DFT (PBEsol) predicts that LuAlSi2O7 in C2 (remark: doubtful) has a harmonic mean of the directional hole effective masses of 3.001 m₀.

DFT (r2SCAN) gives the tin silicide SnSi5 in C2/m, No. 12 a harmonic mean of the directional hole effective masses of 0.191 m₀.

vdW-DF3-opt1 predicts that BeCd3SeTe3 in Cm, No. 8 has a harmonic mean of the directional hole effective masses of 0.234 m₀.

DFT (r2SCAN) gives Cs3Bi3Te2SSe3 in Cm (remark: doubtful) a harmonic mean of the directional hole effective masses of 0.902 m₀.

r2SCAN+rVV10 gives Sn2TeSe6 in C2/m, No. 12 a harmonic mean of the directional hole effective masses of 0.522 m₀.

DFT (PBEsol) predicts that MgIn2Se2Te2 in P1, No. 1 has a harmonic mean of the directional hole effective masses of 0.252 m₀, a G_H of 13.64 GPa, a Young's modulus (Voigt–Reuss–Hill average) of 34.84 GPa, an isotropic Poisson ratio (VRH) of 0.277 and a v_L (polycrystal) of 2.953 km s⁻¹.

DFT (PBEsol) predicts that ScAg3As2O8 in C2/m, No. 12 (remark: doubtful) has a harmonic mean of the directional hole effective masses of 3.153 m₀.

DFT (r2SCAN) gives the barium scandium telluride BaSc2Te4 in Cccm, No. 66 a harmonic mean of the directional hole effective masses of 1.059 m₀.